First-principles data

* gallium nitride (GaN), pair made of aluminum on the gallium site and manganese on the gallium site, charge 0, spin 2, about Cs symmetry, nucleus: Ga with 4 N at 1.94 to 1.98 Å, 3.16 Å from the atom with the most spin: DD-PBE0 on HSE06 geometries (remark: the isotropic part lacks core polarization) isotropic ⁶⁹Ga hyperfine coupling a 11.2 MHz, axial ⁶⁹Ga hyperfine coupling b (A∥ = a + 2b) 0.63 MHz